DFT results

r2SCAN run on La3AgAl2 in P4/mmm finished: 450 nm reflectance = 61 %, 550 nm reflectance = 58 %, 633 nm reflectance = 65 %, 650 nm reflectance = 65 %
r2SCAN+rVV10 run on Br6 Pb1 Rb1 Tm1 in P312 finished: hole eff. mass (ab plane) = 6.3 mₑ, hole effective mass along the c axis = 6.7 mₑ
r2SCAN + spin-orbit coupling run on C1 I1 Sr1 in C2/m finished: r2SCAN-calculated gap including spin-orbit effects = 2.88 eV
HSE06 run on Cs3 Pa1 S6 Sn2 in C2/m finished: computed smallest direct gap = 2.17 eV, computed band gap with SOC = 1.96 eV, computed smallest direct gap including spin–orbit coupling (SOC) = 2.09 eV
r2SCAN run on V6Rh5Pd in Pm finished: unscreened plasma frequency = 2.69 eV, √⟨v_F²⟩ = 2.64 ×10⁵ m/s, electrical resistivity times electron MFP = 20.6 ×10⁻¹⁶ Ω m², plasma frequency along the direction where it is lowest = 1.63 eV, largest intraband plasma frequency = 3.50 eV, ρ_0λ along the best axis = 11.9 ×10⁻¹⁶ Ω m²
r2SCAN run on Mn4 Nb1 Ti1 in R3m finished: titanium 3d occupation number per atom = 2.9, barycentre of the filled part of the Ti 3d band referenced to the Fermi energy = -1.77 eV, niobium 4d occupation number per atom = 4.4, barycentre of the filled part of the Nb 4d band referenced to the Fermi energy = -2.28 eV, manganese 3d occupation number per atom = 5.8, barycentre of the filled part of the Mn 3d band referenced to the Fermi energy = -2.67 eV
r2SCAN+rVV10 run on GdSbI6 in C2 finished: absolute value of eQV_zz/h at the antimony nucleus = 16.7 MHz, Sb NQR frequency ν_NQR (highest line) = 4.89 MHz
r2SCAN+rVV10 run on C15H10Cl2N4O2 in P-1 finished: density-of-states mass of conduction electrons = 6.8 mₑ, effective density of states in the conduction band at 300 K = 4.4e+20 cm⁻³, ΔE to next CB = 0.00 eV, hole effective mass = 9.9 mₑ, hole DOS effective mass = 9.8 mₑ, effective valence band density of states (300 K) = 7.7e+20 cm⁻³
r2SCAN run on As1 Fe1 O3 Sc1 Sr2 in P4/nmm finished: average net Bader charge per Sr atom = 1.55 e, average net Bader charge per Fe atom = 0.52 e, average net Bader charge per Sc atom = 2.00 e, average net Bader charge per As atom = -1.25 e, average net Bader charge per O atom = -1.46 e
r2SCAN run on In1 Th2 in I4/mcm finished: reflectance dip wavelength = 650 nm, reflectivity at the dip = 68 %
r2SCAN+rVV10 run on K2Np2Se5 in Cmce finished: zz component of the K electric-field-gradient tensor in its principal axis system = -1.64 ×10²¹ V/m², K quadrupolar asymmetry parameter η_Q = 0.68, absolute value of eQV_zz/h at the potassium nucleus = 2.38 MHz, K NQR frequency ν_NQR (highest line) = 1.28 MHz
r2SCAN run on YIrGa5 in P4/mmm finished: resistivity–mean free path product along the worst axis = 22.7 ×10⁻¹⁶ Ω m²